Simulation summary

- TiFeNi6 in P4/mmm: r2SCAN average volume per atom 11.1 A^3/atom
- PbPtSe in P213: vdW-DF3-opt2 average volume per atom 22.3 A^3/atom
- Pr2C2H in P21/m: r2SCAN average volume per atom 17.4 A^3/atom
- RhPtZn3Sn2 in P63/mmc: r2SCAN average volume per atom 17.8 A^3/atom
- Pr2WC2 in P42/mnm: r2SCAN average volume per atom 17.9 A^3/atom
- MgSeO3 in R-3: r2SCAN average volume per atom 12.9 A^3/atom
- Ni5ZnAl2 in Pbam: r2SCAN+rVV10 average volume per atom 11.2 A^3/atom
- Ag2MnGeTe4 in I-42m: r2SCAN average volume per atom 31.4 A^3/atom